DFT results

amorphous SiO₂ with a surface OH density of 4.1 nm⁻², band of the antisymmetric Si-Cl stretch of Cl bonded to Si (mixed with the motion of the slab's own bonds; the higher in wavenumber of 2 such; one mode per cell) at the reacting site after the step O-H* + SiCl4 → O-SiCl3* + HCl, A_cell = 1.5 nm² by r2SCAN+rVV10 (remark: such values missed their lab check in r2SCAN+rVV10; one small patch, and a learned potential made the glass; the product may have lower forms; less sure, as it couples to atoms that were held) → harmonic frequency 632 cm-1, harmonic wavenumber with deuterium substituted for hydrogen 632 cm-1
one Rh adatom on pristine θ-TaN(0001) with Ta termination by transition-state theory on RPBE with rev-vdW-DF2's prefactor (remark: the same calculation in r2SCAN+rVV10 missed its lab check on barriers) → hopping rate per path in the easiest direction at 25 °C 170000 s⁻¹, hopping rate per path in the easiest direction at 100 °C 4.7e+06 s⁻¹, hopping rate per path in the easiest direction at 250 °C 2.1e+08 s⁻¹, hopping rate per path in the easiest direction at 400 °C 1.7e+09 s⁻¹
a-InGaZnO (In:Ga:Zn = 1:1:2), In atom (with a share of the trapped electrons; neighbours O at 2.14, 2.27, 2.31 and 2.50 Å; nearest metal In at 2.93 Å; 2.01 Å from the defect) at an O vacancy (charge 0; the missing O was bonded to 2 In and 1 Ga; nearest metals In at 2.0 Å, In at 2.4 Å, Ga at 2.6 Å, Zn at 3.1 Å and In at 3.8 Å) by HSE06 ΔSCF on r2SCAN geometries (remark: not checked against measurements; a learned potential made the glass) → E_B(In 3d) − ⟨E_B(In 3d, defect-free film)⟩ -0.46 eV
clean (110) surface of molybdenum, adsorbed product of the step TaCl5 → TaCl4* + Cl*, adsorbed at a surface density of 0.89 × 10¹⁴ per cm² by r2SCAN on r2SCAN+rVV10 geometries (remark: the product may have lower forms) → work function with the adsorbate present 4.38 eV
La dissolved interstitially in a-SiCN:H with 39% H, net charge 0, mean of per-cell minimum-energy sites by r²SCAN (remark: the glass is a bond-switching model) → Bader charge of La 1.59 e, net spin magnetization 1 μ_B
aqueous cleavage of the Si-Si bond of Si(OSiH3)3-SiH3 (a cluster model of silicon under its native oxide) by water, neat H₂O, associative path, 3 added explicit H₂O by LC-ωPBE-D3(BJ)/SMD//B3LYP-D4 (remark: this method missed its lab check) → G(Int3) − G(separated reactants) at 25 °C (Int3: bond cleaved, new group on the centre) 98.0 kJ mol⁻¹, relative Gibbs energy of the post-reaction complex (25 °C, separated reactants as zero) -89.0 kJ mol⁻¹
4H-SiC in P6₃mc, No. 186, complex of an As dopant on a Si site and a C-on-Si antisite, 4H polytype, charge +1, C1 symmetry, local vibrational mode: the highest of 6 found about its light atoms, mostly of atoms other than the defect's C, in a phonon gap by PBEsol at r2SCAN's lattice (remark: its lab check passed, but had no case like this; the defect has a further local mode, which wasn't calculated) → harmonic vibrational frequency 712 cm-1
InGaZnO₄ in the amorphous state, O atom (bonded to 1 In, 1 Ga and 1 Zn; to 1 In, 1 Ga and 2 Zn without the defect; 2.86 Å from the defect) at interstitial H (charge +1; as a hydroxyl; nearest metals In at 2.6 Å, Ga at 2.7 Å, Zn at 2.7 Å, Zn at 2.8 Å and Ga at 3.0 Å) by r²SCAN (remark: such values missed their lab check; a learned potential made the glass) → ¹⁷O NMR quadrupolar coupling parameter C_Q 5.99 MHz, electric-field-gradient (EFG) asymmetry η 0.15
Σ19 (331)[11̄0] symmetric tilt grain boundary in fcc Al by r²SCAN → r_void,max (void center to nearest nucleus) 2.24 angstrom
decomposition of chemisorbed or physisorbed CHCHNH to surface-bound CHCHN and H on Al/Ni-terminated NiAl(110) by harmonic transition-state theory on rev-vdW-DF2 (remark: this method missed its lab check on barriers) → log10 k_f(200 °C) in s⁻¹ 0.6, log10 k_f(300 °C) in s⁻¹ 2.7, log10 k_f(400 °C) in s⁻¹ 4.3, log10 of the backward rate constant in site⁻¹ s⁻¹ at 300 °C and unit coverages 3.5
W-site-doped 2H-WS₂ (P63/mmc) with an atomic ratio V/(W + V) of 4.17% (7.7×10²⁰ cm⁻³), layered bulk, neutral dopants in a periodic supercell, undoped r2SCAN+rVV10 lattice parameters, without SOC by TASK on r2SCAN+rVV10 geometries (remark: not checked against measurements) → number of free holes per dopant atom 1
amorphous SiO₂ with one OH group per six Si atoms (Si₃₆O₇₅H₆ model), one Kr atom, lowest-energy solute site in one amorphous cell, centred 3.53 Å from the nearest atom of the solute-free host, minimum solute–host separation r(Kr–O) = 3.55 Å by r2SCAN on r2SCAN+rVV10 geometries (remark: not checked against measurements; the glass is a bond-switching model) → incorporation energy relative to the isolated gas species (negative if bound) -0.11 eV